Calculated properties

freestanding (001)-oriented monoclinic Hf0.5Zr0.5O2 (P21/c) thin film with a thickness of 6 cation layers, Hf/Zr alternating planes, 2×1 cell, bare surfaces, 1 Zn_Hf and 1 V_O per 53 Å² cell, dopants in the subsurface cation layer of the face whose vacuum level was lower before doping by one-shot HSE06 on r²SCAN+rVV10 orbitals and geometries (remark: the same calculation in r2SCAN+rVV10 missed its lab check) -> Zn segregation energy relative to the central layer of the film, negative for favorable segregation -0.735 eV per Zn